Simulation summary

With r²SCAN, we obtain for H_i at the As core of the perfect 60° dislocation in gallium monoarsenide in F4̄3m (Burgers vector 1/2⟨110⟩, line along ⟨110⟩, glide plane (111), core structure: glide set, with a 5/7 ring and a single period, one defect per 16.0 Å of line) (remark: this method missed its lab check in Si; includes the potential of a charged line, which depends on the cell) a defect–dislocation binding energy for q = +1, positive for attraction of 1.34 eV.